Simulation summary

* gas-phase ligand exchange Rh(hfac)(CO)2 + SiH2Cl2 → RhCl(CO)2 + SiH2ClOC(CF3)(CHC(CF3)(O)), hfac: hexafluoroacetylacetonate: r2SCAN-D4//ωB97X-D3(BJ) (remark: not checked against measurements) reaction enthalpy at 298 K 119.3 kJ/mol